| formula | space group | case | theory | remark | result |
|---|---|---|---|---|---|
| Ru(C2H5)(CO)2 adsorbate on Ru(10-15) | - | - | optB88-vdW//rev-vdW-DF2 | the same calculation in rev-vdW-DF2 missed its lab check | formation energy (reference phases: Ru(s), CH4(g), H2O(g), H2(g)) 2.36 eV |
| amorphous In-Ga-Zn oxide (In:Ga:Zn = 1:2:1) | - | O atom (bonded to 2 In, 1 Ga and 1 Zn at 1.95 to 2.28 Å), defect-free, quenched sample 4 | r²SCAN with semicore states | such values missed their lab check; a learned potential made the glass | C_Q (e²qQ/h) of ¹⁷O 2.47 MHz |
| fluorinated bixbyite In2O3(111), F areal density 3.4 × 10¹⁴ cm⁻² | - | reaction In* + 3 F* + 2 CO(g) → In vacancy + InF3(CO)2(g) at a top In atom (originally bonded to 3 O and 3 F), 1.78 nm² cell | RPBE//r²SCAN+rVV10 | not checked against measurements | energy change of the overall reaction per etched atom 3.35 eV |
| gas-phase protolysis Co(acac)2 + N2H4 → Co(NH2NH)(acac) + Hacac | - | Hacac: acetylacetone (enol), acac: acetylacetonate | ωB97X-D3(BJ) | - | first reactant's reacting Co–O bond length 1.95 Å; Mayer bond order in reactant 1 of the Co–O bond involved in the reaction 0.97; atomic charge of Co in the first reactant from Hirshfeld population analysis 0.43 e; bond distance d(H–N) (reactant 2, reacting bond) 1.02 Å; H–N Mayer bond order in the second reactant (reacting bond) 0.99 |
| amorphous oxide with a metal composition of In:Ga:Zn = 1:1:4 | - | O atom (bonded to 1 In and 3 Zn; 2.99 Å from the defect) at interstitial H (charge +1; as a hydroxyl; nearest metals In at 2.5 Å, Zn at 2.5 Å, Zn at 2.5 Å, Zn at 2.7 Å and In at 2.8 Å) | DFT-r2SCAN | such values missed their lab check; a learned potential made the glass; includes a lasting rearrangement of the glass | C_Q (e²qQ/h) of ¹⁷O -1.67 MHz; ηQ 0.75 |
| gaseous AuCl(N2) | - | name: chloro(dinitrogen)gold | binary-encounter-Bethe (BEB) theory on Hartree-Fock orbitals with an ωB97M-V threshold | not checked against measurements; Hartree-Fock's electronic state may differ from DFT's | maximum of the total ionization cross section σ_ion(E) for electron collisions 11.4 Å²; electron ionization (EI) cross-section peak energy 80 eV |
| tetragonal (P42/nmc) Hf0.5Zr0.5O2 with Pb on 3.12% of the cation sites and compensating vacancies on 1.56% of the O sites | - | stress-free, one quasi-random Zr16Hf15PbO63 cell | DFT-PBEsol | not checked against measurements; the tetragonal cell has distorted in this method | shortest cell edge in the pseudocubic setting 5.080 Å; pseudocubic lattice parameter bpc, with apc ≤ bpc ≤ cpc 5.091 Å; max(apc, bpc, cpc) 5.189 Å |
| gas-phase dissociative electron attachment e⁻ + Ti(MeCp)I3 → TiI3⁻ + MeCp | - | - | ωB97M-V//ωB97X-D3(BJ) | not checked against measurements; far from the other functionals | thermochemical reaction threshold ΔE(0 K) 0.33 eV |
| α-As2Te3 | - | Ga_As center, on the 4i site with 6 Te neighbours at a mean 2.88 Å | DD-RSH-CAM | a further charge may be stable; this method missed its lab check | stable dopant charge state q (the only one) 0.00 e |
| dissociative electron attachment to gas-phase CoBr(CO)2 yielding Br⁻ and Co(CO)2 | - | - | ωB97M-V//ωB97X-D3(BJ) | not checked against measurements; the double hybrid and the other functionals disagree | thermochemical reaction threshold ΔE(0 K) 0.12 eV |
| monoclinic HfO2 | P21/c | Mo_Hf center, net spin 2 μB at charge -2 and 1 μB at charge -3 | HISS | one charge is never the lowest (negative U); one charge would lose its carrier to a band; the host also self-traps holes; such values missed their lab check | vertical transition energy for radiative hole capture, initial charge state -3 5.07 eV |
| reaction GeOF2(g) + e⁻ → GeF2⁺(g) + O(g) + 2e⁻ | - | - | r²SCAN-D4//ωB97X-D3(BJ) | not checked against measurements | thermochemical reaction threshold ΔE(0 K) 14.42 eV |
| amorphous Al2O3 film surface with an areal OH density of 7.2/nm² | - | Mo(CO)6 adsorbed on a full inhibitor layer of hexanethiol (bound by HexSH + OH* → C6H13S* + H2O; 4.5 per nm²), 1.11 nm² cell | HSE06-D3(BJ)//r²SCAN+rVV10 | not checked against measurements; one patch of a glass that a learned potential made; the slab has a lower form | molecular E_ads, negative for exothermic adsorption -0.49 eV |
| gaseous SiHEt | - | name: ethylhydridosilicon | ωB97X-D3(BJ) | - | Si–H distance (center to ligand) 1.523 Å; Si–C distance (center to ligand) 1.889 Å; C–Si–H valence angle 94 ° |
| N2O adsorbed on the hydroxylated (0001) surface of wurtzite ZnO with 5.6 bridging OH per nm² | - | coverage 0.92 per nm², intact | r²SCAN+rVV10 | the slab has an unscreened polarization field | slab deformation energy 0.02 eV; adsorbate contribution to the deformation energy 0.00 eV; ΔE_int of the deformed adsorbate and slab -0.37 eV; nonlocal vdW term of the adsorption energy -0.19 eV; ΔE_ZPE on adsorption 0.02 eV; highest-frequency harmonic mode of the adsorbate 2332 cm⁻¹ |
| CaCu5-type Cu5Sr | P6/mmm | - | r²SCAN + spin-orbit coupling + Boltzmann transport | the same calculation in r2SCAN missed its lab check | a-axis phonon-limited resistivity at 673 K 31.0 micro-ohm cm; phonon-limited electrical resistivity along c at 673 K 15.7 micro-ohm cm; direction-averaged phonon-limited resistivity at 673 K 23.4 micro-ohm cm |
| an O vacancy near the interface of amorphous HfO2 on amorphous In3GaZn2O8 | - | 1.2 Å into the amorphous HfO2 from interface 2, total charge +1, reaction: H in the O vacancy → the vacancy + H on a nearby anion | DFT-r2SCAN | one path at one site in one model; the products have a lower arrangement; only H's modes are counted; not checked against measurements | zero-point energy contribution to the forward reaction barrier for hydrogen (¹H) -0.069 eV; ZPE correction to the forward barrier (D) -0.049 eV; zero-point vibrational energy correction to the reverse activation barrier, ordinary hydrogen (¹H) -0.148 eV; ZPVE correction to the reverse reaction barrier with D -0.105 eV; zero-point energy correction to the reaction energy, with hydrogen 0.080 eV; change in reaction energy due to zero-point energy, deuterated 0.056 eV |
| YIrGe | Pnma | r2SCAN structure, axes b < a < c | DFT-r2SCAN | - | ρ₀λ product along a (constant mean free path approximation) 39.4 ×10⁻¹⁶ Ω m²; b-axis ρ₀λ figure of merit in the constant-mean-free-path approximation 22.9 ×10⁻¹⁶ Ω m²; ρ₀λ product along c (constant mean free path approximation) 30.6 ×10⁻¹⁶ Ω m²; ρλ product (constant mean free path, from the direction-averaged conductivity) 29.5 ×10⁻¹⁶ Ω m² |
| α-quartz SiO2 | - | nearest-neighbor Ge_Si–F_i pair, charge 0, spin 1/2, about C1 symmetry, nucleus: Si with 4 O at 1.61 to 1.62 Å, 4.29 Å from the atom with the most spin | r²SCAN on HSE06 geometries | HSE06, which gave the structure, may spread the hole too far; the isotropic part lacks core polarization | isotropic ²⁹Si hyperfine parameter A_iso 1.03 MHz; ²⁹Si anisotropic hyperfine parameter b (with A∥ = a + 2b) -0.12 MHz |
| Ge(111), with one H on each top Ge atom | - | band of the antisymmetric Hf-Cl stretch of Cl bonded to Hf (2 modes per cell) at the reacting site after the step Ge-H* + HfCl4 → Ge-HfCl3* + HCl, 1.2 nm² cell | DFT-PBEsol | the product may have lower forms | mean bond distance of the stretching bonds 2.294 Å |
| Mo(110) with a terrace Cl coverage of 5.4 nm⁻² | - | etch step *MoCl2 + *Cl → MoCl3(g) (the Mo is an adatom, and takes Cl from the terrace), 1.12 nm² cell | r²SCAN+rVV10 | a structure isn't fully relaxed | molybdenum-chlorine distance in the transition-state geometry, for the bond that forms 2.40 Å; interatomic Mo-Cl distance in the activated complex (bond cleaved by the reaction) 3.88 Å; lower bound on the imaginary frequency of the transition state 77 cm⁻¹ |
| cubic Ta | Im-3m | O atoms dispersed at random in the lattice interstices, 12.0 per 100 lattice sites | DFT-PBEsol | - | r.m.s. atomic displacement √⟨u²⟩ relative to the lattice sites 0.20 Å; largest principal strain against the perfect crystal at equal volume (in any cell, uncertain by up to 2 points) 1.4 %; average number of tantalum atoms coordinating an interstitial 5.8 |
| bond cleavage in isolated VO(OH)⁻ giving VO⁻ + OH | - | - | ωB97M-V//ωB97X-D3(BJ) | not checked against measurements | dissociation energy at 0 K 4.63 eV |
| InGaZnO4 with an amorphous structure | - | Zn atom (with a share of the trapped electrons; neighbours O at 2.01 and 2.12 Å; nearest metal Zn at 2.44 Å; 1.78 Å from the defect) at an O vacancy (charge 0; the missing O was bonded to 1 Ga and 2 Zn; nearest metals Zn at 1.8 Å, Zn at 2.4 Å, Ga at 3.5 Å, Zn at 3.6 Å and Zn at 3.6 Å) | r²SCAN ΔSCF | not checked against measurements; a learned potential made the glass; it may ionize in a larger cell; includes a lasting rearrangement of the glass | EB(Zn 2p) − ⟨EB(Zn 2p, defect-free film)⟩ -0.12 eV |
| SiH2CH3(ads) → SiHCH3(ads) + H(ads) on the Ni(111) surface | - | - | RPBE//rev-vdW-DF2 | not checked against measurements | reaction energy E_rxn, non-interacting separate adsorbates -0.28 eV |
| gas-phase dissociation MoCp(OMe) → MoCp + OCH3 | - | - | ωB97M-V//ωB97X-D3(BJ) | not checked against measurements | D_0 4.84 eV |
| amorphous-phase Zn2SiO4 | - | reaction Zn-O + H2O → Zn-OH + H-O of one molecule with one Zn-O bond, at one 1.96 Å bond picked as typical, with the attacked Zn bonded to 4 O, and the leaving O to 1 Si and 2 Zn at angles of 113° and 121° to the bond | r²SCAN on r²SCAN+rVV10 geometries | the same calculation in r2SCAN+rVV10 missed its lab check on reaction energies; a learned potential made the glass; other bonds change too; the search is unsure in glasses with a metal | reaction energy ΔE referenced to the isolated molecule and the bare glass, negative if favorable 0.22 eV |
| B + Ta system (two neutral atoms in free space) | - | lowest electronic state found, head-on collision, by centre-of-mass energy | scalar-relativistic PBE0 | not checked against measurements | closest-approach distance at 1000 eV 0.4134 Å; closest-approach distance at 3000 eV 0.2697 Å |
| gaseous CuCp(C2Me2) | - | name: (2-butyne)(cyclopentadienyl)copper | binary-encounter-Bethe (BEB) theory on Hartree-Fock orbitals with an ωB97M-V threshold | not checked against measurements; Hartree-Fock's electronic state may differ from DFT's | total electron-impact ionization cross section Q_ion(8 eV) 0.470 Å²; total electron-impact ionization cross section Q_ion(10 eV) 1.45 Å²; total electron-impact ionization cross section Q_ion(12 eV) 2.47 Å²; total electron-impact ionization cross section Q_ion(15 eV) 4.21 Å²; total electron-impact ionization cross section Q_ion(20 eV) 7.98 Å²; total electron-impact ionization cross section Q_ion(30 eV) 14.3 Å² |
| CH2NH2(ads) → CHNH2(ads) + H(ads) on the Co(0001) surface | - | - | rev-vdW-DF2 | - | C-H bond length in the transition state (breaking bond) 1.66 Å; magnitude of the imaginary frequency at the transition state in the rigid-slab approximation 827 cm⁻¹; net atomic Bader charges summed over the adsorbate in the transition state -0.34 e; ΔE_ZPE‡ for the forward reaction -0.12 eV |
| amorphous oxide with a metal composition of In:Ga:Zn = 2:1:2 | - | In atom (with a share of the trapped electrons; neighbours O at 2.15, 2.18, 2.19, 2.24 and 2.41 Å; nearest metal Ga at 2.73 Å; 1.94 Å from the defect) at an O vacancy (charge 0; the missing O was bonded to 1 In and 2 Ga; nearest metals Ga at 1.2 Å, In at 1.9 Å, Ga at 2.1 Å, Ga at 3.3 Å and Zn at 3.4 Å) | LAK on r²SCAN geometries | such values missed their lab check, which had only other elements; a learned potential made the glass; it may ionize in a larger cell; the sign means little, as η is near 1 | ¹¹⁵In nuclear quadrupole coupling constant (C_Q) -146 MHz; ηQ 0.97 |
| gas-phase reaction YCl2(OtBu) → YCl2 + OtBu | - | - | ωB97M-V//PBE0-D3(BJ) | not checked against measurements | bond dissociation enthalpy (BDE) at 298 K 501.9 kJ/mol; ΔGr at 298 K and 1 bar 455 kJ/mol; ΔGr at 500 K and 1 bar 419 kJ/mol; ΔGr at 700 K and 1 bar 384 kJ/mol |